Formula; Space group; System; Functional; Average nearest-neighbour interatomic distance [Å]; z_max − z_min of the slab's atomic positions [Å]; Smallest interatomic separation [Å]
CdHgTe2; P3m1; (11-20) surface, 11.7 Å film; GGA-PBE; 2.819; 9.750; 2.775
Al₅P₃As₂(112̄0) surface; No. 160; 5.9 Å thick; GGA-PBEsol; 2.364; 4.505; 2.322
CoMoGe₂(100) surface; No. 4; 9.6 Å thick; GGA-PBEsol; 2.360; 9.350; 2.260
Cu2Al3; P-3m1; (10-10) surface, 7.2 Å film; GGA-PBE; 2.494; 5.885; 2.465